Simulation summary

Q: What does revPBE give for WSeTe (P-6m2) (remark: doubtful: it includes the strain energy of another functional's geometry)?
A: The enthalpy of formation is -0.24 eV atom⁻¹.

Q: What does DFT-PBE give for Pt2Mo-type VNi2 (Immm) (-1.5% biaxial strain in the (010) plane)?
A: The electronic DOS in a window of about ±0.2 eV centered on the Fermi energy is 0.822 states/eV per atom and the Fermi velocity averaged over the Fermi surface is 3.696 10⁵ m/s.

Task: estimate the EAM (force field) result for CoAlCu2 (P4mm) (remark: doubtful: it relaxed to a cell whose proportions differ from the given one's by over 8%).
Answer: bulk modulus K 106 GPa

Task: estimate the SevenNet-0 (machine-learned potential) result for ordered Ge0.5Si0.5O2 (C2221).
Answer: enthalpy of formation -2.25 eV atom⁻¹